compound	space group	system	theory	result
GaS6Y3	Cmc21, no. 36	300 K	r²SCAN	median mean free path of heat carriers 52 nm; v_median of heat-carrying phonons 2.8 km/s; median relaxation time τ of the heat carriers 16 ps
luzonite-type Ga3InP4	-	conduction-band electrons	r2SCAN + SOC	S at carrier concentration 1e+18 cm⁻³ and T = 600 K -442 uV/K; S at carrier concentration 1e+19 cm⁻³ and T = 600 K -273 uV/K; S at carrier concentration 1e+20 cm⁻³ and T = 600 K -182 uV/K; S at carrier concentration 1e+21 cm⁻³ and T = 600 K -100 uV/K